fluorinated monoclinic HfO2(-111), with 18.3 F per nm², reaction Hf(OH)* + 3 F* → Hf vacancy + HfF3(OH)(g) at a top Hf atom (originally bonded to 6 F; already out on the surface, 6.3 Å from its lattice site), in a rebuilt form of the surface, 1.31 nm² cell by r²SCAN+rVV10 (remark: not checked against measurements; the surface has many rebuilt forms, and lower ones may exist; the surface is metastable, as it has a lower form) => energy cost of releasing the etch product from the surface into the gas phase 2.82 eV
SnF4(001) slab, reaction Sn(tfac)2* + 2 F* → Sn vacancy + SnF2(tfac)2(g) (tfac = trifluoroacetylacetonate) at a top Sn atom (originally bonded to 6 F), surface unit cell of 1.65 nm² by rev-vdW-DF2//r²SCAN+rVV10 (remark: not checked against measurements) => energy cost of releasing the etch product from the surface into the gas phase 2.98 eV
LaF3(0001) slab, reaction La(NH2)3* → La vacancy + La(NH2)3(g) at a top La atom (originally bonded to 9 F), surface unit cell of 1.33 nm² by HSE06-D3(BJ)//r²SCAN+rVV10 (remark: not checked against measurements; a state may be metastable) => energy cost of releasing the etch product from the surface into the gas phase 5.72 eV
α-Al2O3 (0001), clean surface, reaction Al(OCH3)3* + 3 H* (on O) → Al vacancy holding 3 H + Al(OCH3)3(g) at a top Al atom (originally bonded to 3 O), surface unit cell of 1.37 nm² by r²SCAN+rVV10 (remark: not checked against measurements) => energy cost of releasing the etch product from the surface into the gas phase 7.26 eV
CuCl2(001), reaction Cu(PF3)* + 2 Cl* → Cu vacancy + CuCl2(PF3)(g) at a top Cu atom (originally bonded to 4 Cl), 1.67 nm² cell by RPBE//r²SCAN+rVV10 (remark: not checked against measurements; a lower magnetic state may exist; a state may be metastable; its electronic state is in doubt) => energy cost of releasing the etch product from the surface into the gas phase 0.15 eV
GaF3(01-12) plus one GaF3 unit, reaction Ga(PMe3)2* + 3 F* → GaF3(PMe3)2(g) at the added Ga atom (originally bonded to 6 F), surface unit cell of 2.01 nm² by HSE06-D3(BJ)//r²SCAN+rVV10 (remark: not checked against measurements; a state may be metastable) => energy cost of releasing the etch product from the surface into the gas phase 3.68 eV
CuCl(110), reaction Cu(OiPr)* → Cu vacancy + Cu(OiPr)(g) at a top Cu atom (originally bonded to 3 Cl), 1.60 nm² cell by ωB97M-V//r²SCAN+rVV10 (remark: not checked against measurements; the whole slab distorted, so it may not be the real surface) => energy cost of releasing the etch product from the surface into the gas phase 3.36 eV
β-Ga2O3(010) slab with a fluorinated surface holding 11.6 F per nm², reaction Ga(CF3COO)* + 2 F* → Ga vacancy + GaF2(CF3COO)(g) at a top Ga atom (originally bonded to 3 F and 2 O), surface unit cell of 1.37 nm² by HSE06-D3(BJ)//r²SCAN+rVV10 (remark: not checked against measurements; the surface is metastable, as it has a lower form) => energy cost of releasing the etch product from the surface into the gas phase 5.01 eV
(01-12) surface of α-AlF3 at its hexacoordinate site, reaction Al(dmae)3* → Al vacancy + Al(dmae)3(g) (dmae = 2-dimethylaminoethoxide) at a top Al atom (originally bonded to 6 F), surface unit cell of 1.92 nm² by rev-vdW-DF2//r²SCAN+rVV10 (remark: not checked against measurements; a state may be metastable) => energy cost of releasing the etch product from the surface into the gas phase 5.34 eV
ZrF4 in the amorphous phase, reaction Zr(PMe3)* + 4 F* → Zr vacancy + ZrF4(PMe3)(g) at a top Zr atom (originally bonded to 6 F), surface unit cell of 1.39 nm² by RPBE//r²SCAN+rVV10 (remark: not checked against measurements; one site of one small amorphous model) => energy cost of releasing the etch product from the surface into the gas phase 1.25 eV
LaCl3(10-10) slab, reaction La(NMe3)* + 3 Cl* → La vacancy + LaCl3(NMe3)(g) at a top La atom (originally bonded to 8 Cl), surface unit cell of 1.96 nm² by RPBE//r²SCAN+rVV10 (remark: not checked against measurements) => energy cost of releasing the etch product from the surface into the gas phase 1.37 eV
bare bixbyite Y2O3(111), reaction YCl3(N2H4)2* + 3 H* (on O) → Y vacancy holding 3 H + YCl3(N2H4)2(g) at a top Y atom (originally bonded to 5 O), 1.94 nm² cell by ωB97M-V//r²SCAN+rVV10 (remark: not checked against measurements; a state may be metastable) => energy cost of releasing the etch product from the surface into the gas phase 6.73 eV
BaF2(111) slab, reaction Ba(Me2amd)* + F* → Ba vacancy + BaF(Me2amd)(g) (Me2amd = N,N'-dimethylacetamidinate) at a top Ba atom (originally bonded to 7 F), surface unit cell of 1.48 nm² by ωB97M-V//r²SCAN+rVV10 (remark: not checked against measurements) => energy cost of releasing the etch product from the surface into the gas phase 5.51 eV
AgCl(100) slab, reaction Ag(DME)* + Cl* → Ag vacancy + AgCl(DME)(g) (DME = 1,2-dimethoxyethane) at a top Ag atom (originally bonded to 4 Cl), surface unit cell of 1.81 nm² by RPBE//r²SCAN+rVV10 (remark: not checked against measurements; the whole slab distorted, so it may not be the real surface) => energy cost of releasing the etch product from the surface into the gas phase -0.04 eV
ScF3(100) at its sixfold site, reaction Sc(NMe2)3* → Sc vacancy + Sc(NMe2)3(g) at a top Sc atom (originally bonded to 6 F), 1.62 nm² cell by HSE06-D3(BJ)//r²SCAN+rVV10 (remark: not checked against measurements; a state may be metastable; includes a rearrangement of the surface; the vacancy's form may be peculiar to r2SCAN+rVV10) => energy cost of releasing the etch product from the surface into the gas phase 4.36 eV
SrF2(111) slab, reaction Sr(NMe2)2* → Sr vacancy + Sr(NMe2)2(g) at a top Sr atom (originally bonded to 7 F), surface unit cell of 1.29 nm² by r²SCAN+rVV10 (remark: not checked against measurements) => energy cost of releasing the etch product from the surface into the gas phase 5.77 eV
fluorinated anatase TiO2(101) at an F density of 10.3 per nm², reaction Ti(HCOO)4* → Ti vacancy + Ti(HCOO)4(g) at a top Ti atom (originally bonded to 4 O and 2 F), surface unit cell of 1.16 nm² by r²SCAN+rVV10 (remark: not checked against measurements) => energy cost of releasing the etch product from the surface into the gas phase 3.52 eV
CoCl2(10-14) plus one CoCl2 unit, reaction CoH* + Cl* → CoHCl(g) at the added Co atom (originally bonded to 4 Cl), surface unit cell of 1.49 nm² by HSE06-D3(BJ)//r²SCAN+rVV10 (remark: not checked against measurements; a structure isn't fully relaxed) => energy cost of releasing the etch product from the surface into the gas phase 1.58 eV